Computed values

Compound; Symmetry; Case; Theory; Defect formation enthalpy ΔHf [eV]
TiPt; P4/mmm; neutral platinum vacancy (VPt), 32-atom cell, Ti-rich; MACE-MPA-0 (machine-learned potential); 1.36
Mo7Cr; R-3m; neutral molybdenum on the chromium site (MoCr), 32-atom cell, Cr-rich; r²SCAN; -0.65